Simulation summary

r2SCAN+rVV10 run on amorphous SiO2 with 4.1 OH per nm², reaction O-[C4H12NSi]* + Ta(NMe2)5 → O-Ta(NMe2)4* + [C4H12NSi]NMe2 (Ta(NMe2)5 = pentakis(dimethylamido)tantalum) at a full inhibitor layer of bis(dimethylamino)dimethylsilane (bound by SiMe2(NMe2)2 + H* → SiC4H12N* + C2H7N; 2.1 per nm²), less one molecule per cell,, 1.45 nm² cell (remark: not checked against measurements; from a constrained structure, not a true saddle; one patch of a glass that a learned potential made; the reference layer relaxed to a lower form; the slab has a lower form) finished: ΔETS (vs. separated reactants) = 0.92 eV, activation energy Ea referenced to the adsorbed state = 1.77 eV
r2SCAN+rVV10 run on a shorted capacitor of tetragonal (P4mm) PbZr0.5Ti0.5O3 (001) between Ag(001) electrodes, 17 cation planes thick, ending in PbO, ordered alloy, fcc Ag strained to fit the film, single domain, planes counted from the interface that the polarization points away from (remark: not checked against measurements; an interface reacted) finished: out-of-plane polar displacement of cations relative to anions in cation layer 1 = 0.78 Å, out-of-plane polar displacement of cations relative to anions in cation layer 2 = 0.34 Å, out-of-plane polar displacement of cations relative to anions in cation layer 3 = 0.46 Å, out-of-plane polar displacement of cations relative to anions in cation layer 4 = 0.34 Å, out-of-plane polar displacement of cations relative to anions in cation layer 5 = 0.47 Å, out-of-plane polar displacement of cations relative to anions in cation layer 6 = 0.35 Å